Computed values

## TaCp(CO) adsorbed on Al-terminated Al3Ta(110)
rev-vdW-DF2 results
nearest surface Al distance from adsorbate Ta: 2.68 Å
shortest bond between an Ta atom of the adsorbate and an Ta atom of the surface: 3.28 Å
nearest surface Al distance from adsorbate C: 2.12 Å
nearest surface Ta distance from adsorbate C: 2.30 Å
nearest surface Al distance from adsorbate O: 1.83 Å
maximum Ta-C bond length within the adsorbate: 2.41 Å